Simulation summary

## OsRe4TiN2 in No. 164, compare: mixture
RPBE results
volume calculated with the RPBE functional: 12.42 A^3/atom
RPBE formation energy: -0.315 eV/atom

## BaAl4 in I4/mmm, compare: mixture
RPBE results
volume calculated with the RPBE functional: 24.30 A^3/atom
RPBE formation energy: -0.236 eV/atom
experiment: formation enthalpy = -28 kcal/mol (298 K)

## Pt3P2 in Ibam, compare: mixture
RPBE results
volume calculated with the RPBE functional: 16.05 A^3/atom
RPBE formation energy: -0.365 eV/atom

## Cu3Te2 in No. 129, compare: elements
RPBE results
volume calculated with the RPBE functional: 25.21 A^3/atom
RPBE formation energy: -0.028 eV/atom